First-principles data

Compound  Space group  Case  Method  Result
Rb2PdOSe  Imm2  +5.4% shear strain between [010] and [001]  PET-OMat-S (machine-learned potential)  strain-induced change in total energy 1.293 meV/atom; σ_shear 0.305 GPa
Au3NbTe4  P-43m  -2% biaxial strain in the (110) plane  TM  strain-induced change in total energy 4.876 meV/atom; average in-plane normal stress (+ tensile, − compressive) -1.304 GPa
tetragonal ordered Mg0.5Zn0.5SnAs2  I-4  (100) in-plane biaxial strain of -1%  DFT (LDA)  strain-induced change in total energy 1.242 meV/atom; average in-plane normal stress (+ tensile, − compressive) -0.771 GPa
rhombohedral InGeSbSe4  R3m  shear strain of +6.75% between the [11-20] and [0001] directions  optB86b-vdW  strain-induced change in total energy 6.817 meV/atom; σ_shear 1.271 GPa
monoclinic Si3C2  Cm  (001) in-plane biaxial strain of -0.8%  PET-OMAD-S (machine-learned potential)  strain-induced change in total energy 1.208 meV/atom; average in-plane normal stress (+ tensile, − compressive) -2.042 GPa
hexagonal yttrium dialuminide  P6/mmm  (0001) in-plane biaxial strain of +2%  MACE-MPA-0 (machine-learned potential)  strain-induced change in total energy 8.271 meV/atom; average in-plane normal stress (+ tensile, − compressive) 3.110 GPa
monoclinic Y4Te3S4  C2/m  shear strain of +3.6% between the [100] and [010] directions  DFT-r2SCAN  strain-induced change in total energy 2.701 meV/atom; σ_shear 0.857 GPa
orthorhombic NH4At  Imm2  (001) in-plane biaxial strain of -2%  DFT-r2SCAN  strain-induced change in total energy 0.895 meV/atom; average in-plane normal stress (+ tensile, − compressive) -0.428 GPa